When LiCoNbO4 in P4122 is calculated with r2SCAN+U, the E_form is -2.4 eV atom⁻¹.